First-principles data

Calculations on Ba2CdO3 (space group Imm2) with r2SCAN+rVV10 yield a ρ_calc of 6.42 g/cm3, a formation energy with respect to competing phases of 63 meV/atom and an E_coh of 4.66 eV per atom.
Calculations on RhIr2O6 (110) (space group P4_2/mnm) with r2SCAN yield a vacuum work function of 6.19 eV.
Calculations on hexagonal close-packed titanium (11-20) with r2SCAN yield an E_surf of 2.03 J/m2. In the lab, Ti (P63/mmc) shows a mean surface energy of 1.7 J/m².
With r2SCAN, we obtain for Y23Ir20 (space group P-1) a shear modulus G of 49 GPa and a Young modulus of 129 GPa.
With r2SCAN+rVV10, we obtain for the (101) surface of VCrP (space group Pnma) an E_surf of 2.22 J/m2.
Calculations on the (001) surface of BaAg2GeS4 (space group I-42m) with r2SCAN (remark: may be polar) yield an E_surf of 0.73 J/m2.
With r2SCAN+rVV10, we obtain for BiCuI4 (space group P4_122) a bulk elastic modulus of 22 GPa.
With r2SCAN, we obtain for Al35P36H3 (space group P3m1) a mean atomic volume of 20.1 Å^3/atom.
Calculations on Ti3Sn2B4 (space group P-3m1) with PBEsol yield a ρ_calc of 6.28 g/cm3, a formation energy with respect to competing phases of 72 meV/atom and a DOS at the Fermi level of 0.28 per eV per atom.
Calculations on BaSc2Te4 (302) (space group Pnma) with r2SCAN yield an E_surf of 0.54 J/m2.
With r2SCAN, we obtain for Sc2HgB3 (0001) (space group R-3m) an E_surf of 0.72 J/m2.
Calculations on Ta4SeS (space group P4mm) with r2SCAN+rVV10 yield a ρ_calc of 12.93 g/cm3, a formation energy with respect to competing phases of 30 meV/atom, an E_coh of 7.14 eV per atom and a DOS at the Fermi level of 0.59 per eV per atom.
With HSE06, as a correction to r2SCAN+rVV10, we obtain for Cd5Zn(OH)S5Cl (001) (space group P2_1/m) an ionization energy I from DFT-HSE06 of 7.63 eV and an electron affinity χ of the lowest-energy surface calculated with HSE06 of 5.12 eV.
Calculations on HoScRe3Os (space group P6_3mc) with r2SCAN (remark: 4f levels left out) yield a calculated bandgap of 0.00 eV.
With r2SCAN+rVV10, we obtain for Ge7Se12F4 (001) (space group P-4) a depth of the valence band maximum below the vacuum level in semilocal DFT of 7.45 eV and an electron affinity χ from a semilocal functional of 5.51 eV.
With r2SCAN, we obtain for LiTaWO6 (space group P42nm) a formation energy of -2.64 eV per atom.